| compound | case | theory | remark | result |
|---|---|---|---|---|
| aqueous equilibrium [Sb(OH)3] + H3PO4 + H2O ⇌ [Sb(H2PO4)(OH)2(H2O)2] | ligand, in any protonation state: phosphate | DLPNO-CCSD(T)/CBS//B3LYP-D4 plus ωB97M-V/SMD solvation with no outer waters | not checked against measurements, and ωB97M-V/SMD's mean absolute error on binding constants is 8.1 log units | log K at 25 °C -0.4 |
| 5-layer stack of BN in Ab Bc Ca Ab Bc stacking | registry given bottom first, anions in caps | optB86b-vdW | not checked against measurements | valence band maximum with respect to the top-surface vacuum level -5.431 eV; conduction band edge Ec relative to the vacuum level on the upper side -1.553 eV |